Simulation summary

pristine Ni(111), N atom (in C2H6N; bonded to 2 C, and to 2 Ni of the surface) of the adsorbed product of the step Ti(NMe2)4 → Ti(NMe2)3* + NMe2*, surface coverage 1.20 nm⁻²; RPBE ΔSCF on r2SCAN+rVV10 geometries (remark: its lab check passed, but had no case like this; the product may have lower forms); E$_{B}$(N 1s) (E$_{F}$ = 0, calibrated to one experimental line): 398.16 eV
gaseous (SiMe2O)3, name: hexamethylcyclotrisiloxane; binary-encounter-Bethe (BEB) theory on G0W0 levels//ωB97X-D3(BJ) (remark: not checked against measurements); electron-impact total ionization cross section (TICS) at 12 eV: 0.497 Å²; electron-impact total ionization cross section (TICS) at 15 eV: 3.21 Å²; electron-impact total ionization cross section (TICS) at 20 eV: 10.8 Å²; electron-impact total ionization cross section (TICS) at 30 eV: 21.6 Å²; electron-impact total ionization cross section (TICS) at 50 eV: 30.4 Å²; electron-impact total ionization cross section (TICS) at 70 eV: 32.4 Å²
interstitial hydrogen in amorphous indium tin zinc oxide (In:Sn:Zn = 3:1:2), 145-atom supercell, sample 3; HSE06 (relaxed in HSE06) + transition-state theory with r2SCAN prefactors (remark: a learned potential made the glass; the activation energy is too high, to judge by measurements on In-Ga-Zn oxides); Arrhenius activation energy of the defect diffusivity (q = +1, 100–400 °C): 1.12 eV; lg(D$_{0}$ / cm² s⁻¹), charge state +1, Arrhenius fit over 100–400 °C: -1.3
the reactant complex of the gas-phase protolysis WO2(CH3O)Cl + CH3OH → WO2(CH3O)2 + HCl, singlet; ωB97X-D3(BJ); scissile W–Cl bond distance: 2.35 Å; W-Cl Mayer bond order (bond broken by the reaction): 0.89; scissile H–O bond distance: 0.97 Å; H-O Mayer bond order (bond broken by the reaction): 0.94; distance between the W and O atoms that become bonded in the reaction: 2.27 Å; bond order (Mayer) of the W–O bond formed on going from reactants to products: 0.34
V$_{2}$N (P$\bar{3}$1m), bound C–vacancy pair, with the vacancy on the N site,, energetically preferred inequivalent N site, C surrounded by 6 V, with vacancy formation, μ(C) set by CH$_{4}$ giving off H$_{2}$, removed N relative to the element; DFT-r2SCAN (remark: not checked against measurements); dissolution energy neglecting zero-point vibrations: 2.66 eV; zero-point-corrected energy of solution ΔE$_{sol}$: 2.12 eV
HfZrO$_{4}$ (Pc), nitrogen in an interstitial position, total magnetization (μB): 0 for q = +3, 1 for q = +2, metastable minimum for q = +3; HISS (remark: such values missed their lab check); E$_{em}$^vert (e⁻ capture, initial q = +3): 3.47 eV
perovskite BaZrO$_{3}$ with 2 Bi substituting for Ba and 1 Ba vacancy per 8 formula units, lowest in energy of the arrangements tried, relaxed to σ$_{ij}$ = 0, P4mm space group; r2SCAN+rVV10 (remark: not checked against measurements); ECN of Bi: 4.1; maximum displacement of bismuth atoms from their ideal sites: 0.83 Å; average bond length d$_{av}$ of Zr: 2.094 Å; d$_{min}$ of Zr bonds: 2.008 Å; ECN of Zr: 5.8; maximum displacement of zirconium atoms from their ideal sites: 0.15 Å
gas-phase oxidative addition Rh(C$_{2}$H$_{4}$)$_{2}$(acac) + PH$_{3}$ → RhH(C$_{2}$H$_{4}$)$_{2}$(acac)(PH$_{2}$), acac: acetylacetonate; transition-state theory with Eckart tunneling on PW6B95-D3(BJ)//ωB97X-D3(BJ) (remark: the same calculation in ωB97M-V missed its lab check on rates; may be far slower at low pressure); log₁₀[k$_{∞}$(100 °C)/(cm³ molec⁻¹ s⁻¹)]: -22.7; log₁₀[k$_{∞}$(200 °C)/(cm³ molec⁻¹ s⁻¹)]: -20.8; log₁₀[k$_{∞}$(300 °C)/(cm³ molec⁻¹ s⁻¹)]: -19.5; log₁₀[k$_{∞}$(400 °C)/(cm³ molec⁻¹ s⁻¹)]: -18.6
amorphous Ga-Zn-O with Ga:Zn = 2:1, O atom (bonded to 3 Ga; 3.96 Å from the defect) at an O vacancy (charge +2; the missing O was bonded to 2 Ga and 2 Zn; nearest metals Ga at 2.1 Å, Zn at 2.2 Å, Ga at 2.4 Å, Ga at 3.5 Å and Zn at 3.5 Å); DFT-r2SCAN (remark: such values missed their lab check; a learned potential made the glass; includes a lasting rearrangement of the glass); ¹⁷O quadrupolar coupling constant C_Q: 5.20 MHz; EFG asymmetry parameter η: 0.52
P-substituted Si dangling-bond site (two Si and one O back-bonds) near the HfSiO$_{4}$/Si(001) interface, in the silicon, 0.7 Å away from interface 1 with HfSiO$_{4}$, top (001) face; TASK (remark: one site in one model; one charge is only metastable; the same calculation in HSE06 missed its lab check); Fermi energy relative to the Si VBM at which charge states 0 and -1 are equally stable: 1.23 eV; Fermi energy relative to the Si VBM at which charge states 0 and -2 are equally stable: 1.05 eV
borophosphosilicate glass with three B and two P to 14 Si (modelled as Si28B6P4O75), reaction Si-O + HCl → Si-Cl + H-O of one molecule with one Si-O bond, at one 1.61 Å bond picked for a low transition state, with the attacked Si bonded to 4 O, and the leaving O to 2 Si at an angle of 140° to the bond; rev-vdW-DF2 on r2SCAN+rVV10 geometries (remark: not checked against measurements; the glass is a bond-switching model); initial-state energy (molecule next to the bond) referenced to the free gas and the bare glass: 0.07 eV
amorphous Ga-Zn-O with Ga:Zn = 5:1, Zn atom (bonded to 4 O; 3.08 Å from the defect) at an O vacancy with one H 4.0 Å away (charge +1; as H on metal; the missing O was bonded to 3 Ga; the metals nearest to the vacant site are Ga at 1.7 Å, Ga at 2.1 Å, Ga at 2.4 Å, Ga at 3.0 Å and Ga at 3.4 Å); DFT-r2SCAN (remark: such values missed their lab check; a learned potential made the glass; includes a lasting rearrangement of the glass); ⁶⁷Zn quadrupole coupling constant (C_Q): -13.2 MHz; EFG asymmetry parameter η: 0.67
4H-SiC (P6$_{3}$mc), palladium substitutional on silicon, 4H polytype, charge -1, spin 3/2, on the hexagonal site of Si, about C3v symmetry, nucleus: C with 4 Si at 1.87 to 1.90 Å, 4.79 Å from the atom with the most spin, mean of 3 alike; r2SCAN on HSE06 geometries (remark: in a test radical the isotropic part was over 25% off the all-electron value); isotropic ¹³C hyperfine coupling constant: 4.43 MHz; axial component b of the carbon-13 hyperfine tensor (A∥ = a + 2b): 0.72 MHz
amorphous HfO$_{2}$ on an amorphous InGaZnO$_{4}$ substrate, O vacancy (charge +2; 3.3 Å into the amorphous HfO2 from the interface; nearest its centre are O at 2.2 Å, O at 2.3 Å and O at 2.4 Å) in a stack; PBEsol on HSE06 geometries (remark: atoms' shifts narrowly missed their lab check; one small model of the interface); defect-induced O 1s BE shift in the initial-state approximation (one atom, 2.2 Å from the defect center): 0.51 eV; defect-induced O 1s BE shift in the initial-state approximation (one atom, 2.3 Å from the defect center): 0.54 eV; defect-induced O 1s BE shift in the initial-state approximation (one atom, 2.4 Å from the defect center): 0.53 eV; defect-induced Hf 4f BE shift in the initial-state approximation (one atom, 2.4 Å from the defect center): 0.19 eV; average initial-state Hf 4f BE shift due to the defect for 2 atoms 2.5 Å from its center: 0.25 eV; defect-induced O 1s BE shift in the initial-state approximation (one atom, 2.5 Å from the defect center): 0.51 eV
the reaction CH2CH* → CH2C* + H* on Ir(100); rev-vdW-DF2; C-H separation at the saddle point for the dissociating bond: 1.51 Å; magnitude of the imaginary vibrational wavenumber at the saddle point, slab kept rigid: 740 cm-1; net atomic Bader charges summed over the adsorbate in the transition state: -0.30 e; zero-point energy correction to the forward activation energy: -0.08 eV
Sb_Zn-doped Zn$_{2}$SnO$_{4}$ (P$_{4122}$) at 12.5% site fraction, 3.1×10²¹ Sb/cm³, neutral dopant in a periodic supercell, site coordinated by 4 O, undoped r2SCAN lattice parameters, site symmetry 2, without SOC; TASK on r2SCAN geometries (remark: not checked against measurements; the mass is rough, as the band is strongly mixed); Fermi-surface band velocity as a fraction of the undoped band's, corrected for folding by the dopant superlattice: 0.76
orthorhombic Hf$_{0.5}$Zr$_{0.5}$O$_{2}$ sandwiched between two TiN(111) electrodes with 5.6 extra O/nm², O atom (bonded to 1 Hf at 2.10 Å, 2 Zr at 2.10 to 2.19 Å and 1 Mg at 2.11 Å; bonded to the added Mg; 3.8 Å into the orthorhombic Hf0.5Zr0.5O2 from the electrode's outer plane that the polarization points towards) at Mg on Hf's site (3.0 Å into the orthorhombic Hf0.5Zr0.5O2 from the electrode's outer plane that the polarization points towards) in a stack; r2SCAN ΔSCF (remark: atoms' shifts narrowly missed their lab check; one small model of the interface; the oxide has a head-to-head domain wall; the shift's zero is unsure by a few tenths of an eV); O 1s core-level shift vs. the average line 3–5.5 Å from the metal in pristine orthorhombic Hf$_{0.5}$Zr$_{0.5}$O$_{2}$: -0.14 eV
monoclinic ZrO$_{2}$, gallium substitutional on zirconium next to a vacancy on the oxygen sublattice, charge -3, on the O site with 3 Zr at 2.05 to 2.16 Å, atom: Ga with 2 O at 1.89 to 2.46 Å and 1 Zr at 2.75 Å, part of the defect; DFT-r2SCAN; ground-state Bader charge of Ga: 0.35 e
single adatom of Ni at a step of type A (square microfacet) on Hf(0001); DFT-PBEsol (remark: the same calculation in r2SCAN+rVV10 missed its lab check on metal adatoms); adatom binding energy at the foot of the step, relative to the free atom (negative if bound): -6.247 eV
N_O point defect close to the interface of amorphous SiO$_{2}$ on amorphous InGaZnO$_{4}$, distance to interface 1 = 5.5 Å, in a-SiO$_{2}$, Si coordination number 2; DFT-r2SCAN (remark: one site in one model; a metastable level in HSE06; the same calculation in HSE06 missed its lab check); +1/0 trap level above the valence band edge of amorphous InGaZnO$_{4}$: 0.03 eV
amorphous HfO2 on amorphous Al2O3, O atom (bonded to 3 Hf at 2.04 to 2.36 Å; 4.7 Å from the defect's centre; 3.3 Å into the amorphous HfO2 from the other interface) at an O vacancy (charge 0; 4.1 Å into the amorphous HfO2 from the interface) in a stack; HSE06 ΔSCF (remark: atoms' shifts narrowly missed their lab check; one small model of the interface); O 1s core-electron binding energy shift (ΔCEBE), zeroed at the interior average of the amorphous HfO$_{2}$ film without the defect: -0.38 eV
monoclinic HfO$_{2}$, space group P21/c, with Sr on 3.12% and Mo on 3.12% of cation sites, stress-free, Hf$_{30}$SrMoO$_{64}$ SQS supercell, one configuration; DFT-PBEsol (remark: not checked against measurements); short lattice constant of the pseudocubic cell: 5.110 Å; pseudocubic lattice parameter b$_{pc}$, with a$_{pc}$ ≤ b$_{pc}$ ≤ c$_{pc}$: 5.190 Å; longest edge of the pseudocubic cell: 5.270 Å
ZnO (space group P63mc) doped with 1.2×10²¹ cm⁻³ V (2.78% of the Zn sublattice), neutral dopants arranged periodically, fixed undoped r2SCAN cell, without spin-orbit interaction; DFT-r2SCAN (remark: the same calculation in HSE06 missed its lab check); rigid-band blue shift of the absorption edge of the undoped host at the same electron density: 1.353 eV; rigid-band electron optical effective mass of the undoped host at equal carrier density: 0.470 m_e; unscreened plasmon energy of the undoped host at matched electron density in the rigid-band approximation (RBA): 1.86 eV
diamond (C), substitutional sodium, total magnetization (μB): 0 for q = +1, 1 for q = 0, metastable minimum for q = 0; DFT-HSE06 (remark: the spin is unsure; may be a broken-symmetry spin state; such energies were too low in their lab check); E$_{em}$^vert (e⁻ capture, initial q = +1): 3.49 eV; E$_{abs}$ for electron photoemission to the conduction band from q = 0 (vertical): 3.78 eV; vertical optical emission energy, defect to valence band, charge 0 before capture: 1.52 eV; vertical excitation energy from the VBM to the defect level, initial charge state +1: 1.81 eV